According to HSE06 on r2SCAN geometries, Ru(i) migration in Ta2C (P-3m1) (remark: not checked against measurements; a lower, disordered structure isn't counted; a hybrid on so coarse a k-mesh is unreliable in a metal) has an Em in the (001) plane of 2.46 eV.
At the r2SCAN level, the Sc vacancy on Al/Sc-terminated C15 Al2Sc(110) (ideal cut, lowest-energy termination) (remark: this method missed its lab check on pure metals' adatoms; uses lower magnetic states in which it wasn't relaxed; this ideal face wouldn't be stable in equilibrium) shows a migration barrier along [-110] of 1.04 eV and an activation energy Q for [-110] diffusion, formation plus migration, at exact stoichiometry and 300 °C of 1.48 eV.
According to r2SCAN, La migration by the vacancy mechanism in Rh (Fm-3m) (on Rh's site, paired with a vacancy of Rh) (remark: not checked against measurements) has a migration barrier in all three dimensions of 2.05 eV, a maximum saddle-point energy of the dopant-moving jumps, with the lowest dopant–vacancy pair as zero of 2.05 eV and an Eb(solute–vacancy), with Eb > 0 for attraction of 1.19 eV.
At the HSE06 level, vacancy-assisted diffusion of substitutional fluorine on oxygen sites in theta-Al2O3 (path: the lowest for long-range travel along one line, charge +1) (remark: not checked against measurements) shows a barrier height for migration of 3.60 eV, a migration volume (positive if pressure raises the barrier) of 3.1 Å^3, a ∂Em/∂ε_biax in the (001) plane, tensile strain positive of -93 meV/% and a dE_m/dε (uniaxial stress ∥ [100], tensile ε > 0) of 28 meV/%.
At the PBEsol on r2SCAN geometries level, Ru(i) migration in Mo2N (I4_1/amd) (remark: not checked against measurements; the host's order may not be its lowest; the perfect host can distort, which makes this less sure; a lower, rearranged form of the interstitial may be missing; a lower, disordered structure isn't counted) shows a migration barrier in all three dimensions of 1.42 eV and a transition-state solution energy of Ru, highest saddle, vs. elemental bulk Ru of 6.59 eV.
According to r2SCAN, Ta(i) migration in wurtzite AlN (path: the lowest for long-range travel within one plane, charge +2) (remark: not checked against measurements) has a barrier height for migration of 1.58 eV and a migration volume (positive if pressure raises the barrier) of -0.6 Å^3.
According to RPBE on r2SCAN geometries, Ag migration by the vacancy mechanism in CuAl2 (I4/mcm) (on Al's site, paired with a vacancy of Al) (remark: not checked against measurements; activation energies built on it missed their lab check) has an Em in the (110) plane of 0.78 eV, an Em (3D), upper bound of 1.17 eV and a maximum saddle-point energy of the dopant-moving jumps, with the lowest dopant–vacancy pair as zero of 0.76 eV.
According to RPBE, diffusion of the N vacancy along the (0001) twin boundary in WC-type TaN (remark: not checked against measurements) has a migration barrier along [11-20] of 3.69 eV, a migration barrier along [-1100] of 3.69 eV, a minimum migration barrier over directions, relative to the bulk value of -0.08 eV and a migration barrier in the easiest direction minus the bulk's, plus the segregation energy of -1.84 eV.
According to PBEsol, Ca on Si's site paired with one Si vacancy in CaSi (Cmcm) (remark: the same calculation in r2SCAN missed its lab check on diffusion in compounds) has an activation energy for migration along [001] of 1.72 eV, a defect formation energy plus migration barrier along the c axis, stoichiometric crystal at 300 °C of 5.58 eV and a migration barrier along the c axis relative to the lowest metastable state on the path of 0.71 eV.
According to PBEsol, the Si adatom on Si-terminated fluorite CoSi2(311) (ideal cut, lowest-energy termination) (remark: the same calculation in r2SCAN missed its lab check on pure metals' adatoms; this ideal face wouldn't be stable in equilibrium) has a migration barrier along [0-11] of 0.72 eV and an activation energy for migration across [0-11] of 0.85 eV.
At the PBEsol level, In(i) migration in m-HfO2 (path: the lowest for long-range travel within one plane, charge +1) (remark: not checked against measurements) shows a barrier height for migration of 2.11 eV.
According to RPBE, a silicon interstitial in RhSi (P2_13) (remark: the same calculation in r2SCAN missed its lab check on diffusion in compounds; its lowest form is Si on Rh's site plus Rh interstitial) has a barrier height for migration of 0.61 eV, an Ea of diffusion including the defect formation energy, stoichiometric compound at 300 °C of 5.12 eV and a migration barrier relative to the lowest metastable state along the path of 0.06 eV.
According to RPBE, diffusion of the pair of substitutional S and a vacancy on Ni sites along the Σ3 (111)[1-10] symmetric tilt grain boundary in CsCl-type NiAl (remark: not checked against measurements; a lower path may exist) has a migration barrier along [1-10] of 1.81 eV, a migration barrier along [11-2] of 1.81 eV, a minimum migration barrier over directions, relative to the bulk value of -0.67 eV and a migration barrier in the easiest direction minus the bulk's, plus the segregation energy of -2.19 eV.
According to PBEsol, diffusion of the interstitial O along the Σ5 (310)[001] symmetric tilt grain boundary in CsCl-type IrAl (remark: not checked against measurements) has a migration barrier along [001] of 0.73 eV, a migration barrier along [1-30] of 3.32 eV, a minimum migration barrier over directions, relative to the bulk value of 0.44 eV and a migration barrier in the easiest direction minus the bulk's, plus the segregation energy of -2.48 eV.
According to PBEsol, a silicon interstitial in IrSi (Pnma) (remark: the same calculation in r2SCAN missed its lab check on diffusion in compounds; the perfect crystal would probably distort at 0 K; a lower path may exist; the crystal distorts easily, so it may depend on the cell) has an activation energy for migration along [100] of 1.33 eV.
At the RPBE level, the Ta adatom on Si-terminated CuAl2-type Ta2Si(211) (top atoms shifted to the lowest form found in the cut's own cell) (remark: the same calculation in r2SCAN missed its lab check on pure metals' adatoms; a lower path may exist; this form of the face wouldn't be stable in equilibrium) shows an activation energy for migration across [-111] of 2.20 eV and an activation energy for diffusion perpendicular to [-111] (formation + migration), stoichiometric crystal at 300 °C of 2.95 eV.
At the PBEsol on r2SCAN geometries level, iron diffusion by exchange with a vacancy in TiN (Fm-3m) (on N's site, paired with a vacancy of N) (remark: not checked against measurements; activation energies built on it missed their lab check) shows a migration barrier in all three dimensions of 2.35 eV and a maximum saddle-point energy of the dopant-moving jumps, with the lowest dopant–vacancy pair as zero of 0.60 eV.
According to r2SCAN, a vacant surface lattice site on (210)-oriented fcc Cu (ideal cut) (remark: this method missed its lab check on pure metals' adatoms; this ideal face wouldn't be stable in equilibrium) has a migration barrier along [001] of 0.64 eV and an activation energy for migration across [001] of 0.73 eV.
According to r2SCAN, diffusion of the Si self-interstitial along the (211) twin boundary in C11b WSi2 (remark: not checked against measurements) has a migration barrier along [1-20] of 0.97 eV, a migration barrier along [21-5] of 0.97 eV, a minimum migration barrier over directions, relative to the bulk value of 0.53 eV and a migration barrier in the easiest direction minus the bulk's, plus the segregation energy of -3.97 eV.
At the RPBE on r2SCAN geometries level, Ag migration by the interstitial mechanism in Ti5Si3 (P63/mcm) (remark: not checked against measurements) shows a migration energy along [001] of 0.38 eV, a migration barrier in all three dimensions of 3.16 eV, a transition-state solution energy of Ag, highest saddle, vs. elemental bulk Ag of 2.74 eV, an energy cost of the true interstitial over the most stable form, where it replaces a host atom on its site of 0.22 eV and a migration barrier for purely interstitial diffusion, without occupying a host lattice site of 0.15 eV.
According to RPBE, the Al vacancy on Al/Ti-terminated D022 Al3Ti(112) (ideal cut) (remark: the same calculation in r2SCAN missed its lab check on pure metals' adatoms; its lowest form is Ti vacancy plus Ti on Al's site; uses lower magnetic states in which it wasn't relaxed; this ideal face wouldn't be stable in equilibrium) has a migration barrier along [11-1] of 1.51 eV, an activation energy Q for [11-1] diffusion, formation plus migration, at exact stoichiometry and 300 °C of 2.64 eV, a saddle-point energy for migration along [11-1] relative to the path's lowest metastable state of 1.17 eV, an activation energy for migration across [11-1] of 0.90 eV, an activation energy for diffusion perpendicular to [11-1] (formation + migration), stoichiometric crystal at 300 °C of 2.03 eV and a transition-state energy above the lowest-lying metastable state on the migration path across [11-1] of 0.56 eV.
At the r2SCAN level, vacancy-assisted diffusion of substitutional silicon on indium sites in bixbyite In2O3 (path: the lowest for long-range travel, charge -2) (remark: not checked against measurements) shows a barrier height for migration of 2.16 eV.
At the RPBE level, interstitial Si in HfSi2 (Cmcm) (remark: the same calculation in r2SCAN missed its lab check on diffusion in compounds) shows an activation energy for migration along [100] of 0.71 eV, an Ea for diffusion ∥ a, including the formation energy, stoichiometric material at 300 °C of 4.00 eV, a b-axis migration barrier of 1.25 eV, a Qb (formation plus migration), stoichiometric composition at 300 °C of 4.55 eV, an activation energy for migration along [001] of 0.71 eV and a defect formation energy plus migration barrier along the c axis, stoichiometric crystal at 300 °C of 4.01 eV.
According to optB86b-vdW on r2SCAN geometries, Mo migration by the interstitial mechanism in TiAlN2 (I41/amd) (an ordered alloy) (remark: not checked against measurements; a lower path may be missing) has a migration barrier in all three dimensions of 2.03 eV and a transition-state solution energy of Mo, highest saddle, vs. elemental bulk Mo of 11.30 eV.
At the PBEsol on r2SCAN geometries level, Co migration by the interstitial mechanism in Ta (P42/mnm) (remark: not checked against measurements; activation energies built on it missed their lab check) shows a migration barrier in all three dimensions of 1.16 eV.
According to PBEsol, a palladium vacancy defect in PdSi (Pnma) (remark: the same calculation in r2SCAN missed its lab check on diffusion in compounds; a lower path may exist) has an activation energy for migration along [100] of 2.38 eV, an Ea for diffusion ∥ a, including the formation energy, stoichiometric material at 300 °C of 3.33 eV, an activation energy for migration along [001] of 2.38 eV and a defect formation energy plus migration barrier along the c axis, stoichiometric crystal at 300 °C of 3.33 eV.
At the RPBE level, substitutional Zr on the Si sublattice paired with a single Si vacancy in Zr2Si (I4/mcm) (remark: the same calculation in r2SCAN missed its lab check on diffusion in compounds) shows an activation energy for migration along [001] of 2.06 eV, a defect formation energy plus migration barrier along the c axis, stoichiometric crystal at 300 °C of 7.06 eV and a migration barrier along the c axis relative to the lowest metastable state on the path of 1.60 eV.
At the PBEsol on r2SCAN geometries level, gold diffusion by exchange with a vacancy in TaSi2 (P6_222) (on Si's site, paired with a vacancy of Si) (remark: not checked against measurements; activation energies built on it missed their lab check) shows an Em in the (001) plane of 0.89 eV, an Em (3D), upper bound of 0.92 eV and a maximum saddle-point energy of the dopant-moving jumps, with the lowest dopant–vacancy pair as zero of 0.83 eV.
At the RPBE on r2SCAN geometries level, Ni(i) migration in TaC (Fm-3m) (remark: not checked against measurements) shows a migration barrier in all three dimensions of 2.45 eV and a transition-state solution energy of Ni, highest saddle, vs. elemental bulk Ni of 7.11 eV.
At the RPBE on r2SCAN geometries level, cobalt diffusion by exchange with a vacancy in Mo2C (Pbcn) (on Mo's site, paired with a vacancy of Mo, axes a < c < b) (remark: not checked against measurements; a lower path may be missing; activation energies built on it missed their lab check) shows a migration energy along [001] of 2.66 eV, an in-plane (010) migration barrier, upper bound of 2.79 eV and a maximum saddle-point energy of the dopant-moving jumps, with the lowest dopant–vacancy pair as zero of 1.82 eV.
At the r2SCAN level, intergranular aluminum vacancy transport in CsCl-type RuAl along the Σ3 (112)[1-10] symmetrical tilt boundary (remark: not checked against measurements; not relaxed in its magnetic state) shows a migration barrier along [11-1] of 3.32 eV, a minimum migration barrier over directions, relative to the bulk value of 0.42 eV and a migration barrier in the easiest direction minus the bulk's, plus the segregation energy of -0.76 eV.
According to PBEsol, a palladium interstitial in Pd2Si (P-62m) (remark: the same calculation in r2SCAN missed its lab check on diffusion in compounds; the crystal distorts easily, so it may depend on the cell) has an activation energy for migration within the ab plane of 0.21 eV, a Q⊥c (formation plus migration), stoichiometric crystal at 300 °C of 1.09 eV, an activation energy for migration along [001] of 1.48 eV and a defect formation energy plus migration barrier along the c axis, stoichiometric crystal at 300 °C of 2.36 eV.